4H-SiC in P6<sub>3</sub>mc, #186, Ta<sub>C</sub> center, 4H, C k site, +3 charge state, off-center Ta, resembling a vacancy–interstitial pair, free-carrier scattering neglected, defect concentration 1×10²⁰ cm⁻³
functional: r2SCAN + T-matrix and Boltzmann transport
remark: this method missed its lab check on dopants that give free carriers; the defect's scattering is probably a little low
average inverse relaxation time for phonon-defect scattering at 2 THz: 5.2 ns⁻¹
average inverse relaxation time for phonon-defect scattering at 3 THz: 120 ns⁻¹
average inverse relaxation time for phonon-defect scattering at 4 THz: 610 ns⁻¹
average inverse relaxation time for phonon-defect scattering at 6 THz: 320 ns⁻¹
average inverse relaxation time for phonon-defect scattering at 8 THz: 220 ns⁻¹
average inverse relaxation time for phonon-defect scattering at 12 THz: 230 ns⁻¹

RuSi in Pm-3m, free-standing 1.44 nm thick (110) film, 7 atomic layers
functional: RPBE on rescaled r2SCAN geometries
remark: this method missed its lab check on elements' work functions
Φ: 4.80 eV

Mn substituting for Al at the coincidence interface of RuAl(110) with N-terminated TiN(111), one solute atom per 1.64 nm², matched at 13:21 surface cells, rotated by 11.3°, TiN strained by 1.7% and -1.2%
functional: r2SCAN
remark: this method missed its lab check; an idealized interface, with no sites tried inside the TiN; the host has moments that may be an artifact
change in Griffith work of interfacial separation per solute atom (Rice-Wang, negative if embrittling), solute on the TiN fracture surface: 0.64 eV
change in work of separation per unit area, solute on the TiN fracture surface: 0.06 J/m2

amorphous multicomponent oxide with In, Ga and Zn cations in a mole ratio of 1:1:2, O atom (bonded to 1 In, 1 Ga and 2 Zn; 3.99 Å from the defect) at interstitial H (charge -1; as H on metal; nearest metals Zn at 1.6 Å, Ga at 1.8 Å, Zn at 2.9 Å, Ga at 3.0 Å and Ga at 3.3 Å)
functional: r2SCAN
remark: such values missed their lab check; a learned potential made the glass; usually not the lowest form at this charge; includes a lasting rearrangement of the glass
C_Q(¹⁷O): 3.19 MHz
quadrupolar asymmetry parameter η<sub>Q</sub>: 0.32

F-terminated Si(111) with one F per top-layer Si atom, etch step (*Si)2SiF2 + Br(g) → (*Si)SiBrF2 + *Si• (Br• breaking the Si-Si back bond; once the site has reacted with 1 F2), 1.15 nm² supercell
functional: HSE06-D3(BJ)//r2SCAN+rVV10 with a CCSD(T) cluster correction
remark: not checked against measurements; an adsorbed atom starts beneath the surface; the path was followed in a higher electronic state; without the halogen atom's spin-orbit coupling
reaction energy from the separated reactants to the product: -1.53 eV

rhenium grain boundary diffusion in fcc iridium at the Σ9 (221)[1-10] symmetric tilt GB
functional: r2SCAN
remark: this method missed its lab check
diffusion activation energy along [1-10], including any defect formation: 3.48 eV
diffusion activation energy along [11-4], including any defect formation: 3.48 eV

amorphous Ta2O5 with 4.7 OH per nm², etch step *Ta + *OH + HCl(g) + H2O(g) → *Ta-Cl + H2O(g) + H2O(g) (HCl turning OH into H2O, with H2O as the proton's relay), at a site with one Ta that starts bonded to O at 1.90, O at 1.90, O at 1.90, O at 2.04, O at 2.09 and O at 2.10 Å, 1.27 nm² cell
functional: r2SCAN+rVV10
remark: one patch of a glass that a learned potential made; the surface is metastable, as it has a lower form
computed band gap of the thin slab before the reaction step, including surface states: 3.73 eV
computed band gap E<sub>g</sub> of the thin slab after reaction (surface states included, any gas-phase product removed): 3.21 eV

initially clean W(110) after adsorption of 1.2 I atoms per nm², removal of one surface atom as W(g), 0.85 nm² supercell
functional: rev-vdW-DF2//r2SCAN+rVV10
remark: not checked against measurements; an upper bound
ΔE<sub>removal</sub> at the most favorable site found, with any ligands drawn from the surface: 10.05 eV